First-principles data

We ran LDA on Lu-doped wurtzite GaN with Lu on 33.3% of cation sites ((0001) film at +2% biaxial strain, one quasi-random Ga32Lu16N48 cell, single domain) (remark: not checked against measurements) and found that its e33 piezoelectric coefficient is 2.41 C/m2, its e31 piezoelectric coefficient is -0.55 C/m2, its e15 piezoelectric coefficient is -0.19 C/m2 and its piezoelectric stress constant e$_{31}$,f of a clamped thin film is -2.00 C/m2. We ran r2SCAN on polar orthorhombic (Pca21) HfO2 with Ba on 6.25% of the cation sites and compensating vacancies on 3.12% of the O sites ((001) film at -2% biaxial strain, one quasi-random Hf30Ba2O62 cell, single domain, axis 1 the long one and 3 along the polarization as counted from fluorite) (remark: not checked against measurements) and found that its e33 piezoelectric coefficient is -0.77 C/m2, its e31 piezoelectric coefficient is -1.05 C/m2, its e32 piezoelectric coefficient is -1.73 C/m2, its e15 piezoelectric coefficient is -0.14 C/m2 and its e24 piezoelectric coefficient is 0.55 C/m2.